Task: estimate the r2SCAN result for Y₂O₂S (space group #38).
Answer: net spin moment 0.00 μ_B/atom

Q: What does r2SCAN give for MgNi₃B₂ (space group #180)?
A: The net spin moment is 0.00 μ_B/atom.

Q: What does r2SCAN give for Ni₉Sb₄As₆ (space group #11)?
A: The net spin moment is 0.00 μ_B/atom.

Task: estimate the r2SCAN result for Mg2Pt2BiSb (space group R3m).
Answer: net spin moment 0.00 μ_B/atom

Q: What does r2SCAN give for ThNb₂N₄ (space group #12)?
A: The net spin moment is 0.00 μ_B/atom.

Q: What does r2SCAN+rVV10 give for RhThTe (space group #129)?
A: The net spin moment is 0.00 μ_B/atom.

Task: estimate the r2SCAN result for CaTiB₂O₆ (space group #15).
Answer: net spin moment 0.00 μ_B/atom

Task: estimate the r2SCAN result for Tb₃Cu₄Si₄ (space group #71) (remark: 4f moments left out).
Answer: net spin moment 0.00 μ_B/atom

Q: What does r2SCAN give for Lu₂Be₂SiO₇ (space group #113)?
A: The net spin moment is 0.00 μ_B/atom.

Q: What does r2SCAN give for CuMg2O2F (space group R-3m)?
A: The net spin moment is 0.00 μ_B/atom.

Task: estimate the r2SCAN+D4 result for rhombohedral perovskite BiAlO₃.
Answer: net spin moment 0.00 μ_B/atom

Task: estimate the PBEsol result for Ca₂TiS₄ (space group #65).
Answer: net spin moment 0.00 μ_B/atom

Q: What does r2SCAN give for Mg2PtCd (space group Fm-3m)?
A: The net spin moment is 0.00 μ_B/atom.

Q: What does r2SCAN give for LuIrSb (space group #216)?
A: The net spin moment is 0.00 μ_B/atom.

Q: What does r2SCAN give for TbIr2B2 (space group Fddd) (remark: 4f moments left out)?
A: The net spin moment is 0.00 μ_B/atom.

Q: What does r2SCAN give for Rb3GdV2O8 (space group P-3m1) (remark: the magnetic order is undecided)?
A: The net spin moment is 0.50 μ_B/atom.

Task: estimate the r2SCAN+rVV10 result for alpha-CdSO₄ (space group #31).
Answer: net spin moment 0.00 μ_B/atom

Task: estimate the PBE result for AcS (space group #225).
Answer: net spin moment 0.00 μ_B/atom

Q: What does r2SCAN+rVV10 give for PdTa₂Se₆ (space group #12)?
A: The net spin moment is 0.00 μ_B/atom.

Q: What does r2SCAN+rVV10 give for InAsO4 (space group P21/c)?
A: The net spin moment is 0.00 μ_B/atom.

Task: estimate the r2SCAN+rVV10 result for beta-InGaO₃.
Answer: net spin moment 0.00 μ_B/atom

Task: estimate the r2SCAN+rVV10 result for half-Heusler HfRhSb.
Answer: net spin moment 0.00 μ_B/atom

Q: What does r2SCAN give for LaThAl3 (space group Cmcm) (remark: the magnetic order is undecided)?
A: The net spin moment is 0.07 μ_B/atom.

Q: What does r2SCAN give for LaIrSi (space group #129)?
A: The net spin moment is 0.00 μ_B/atom.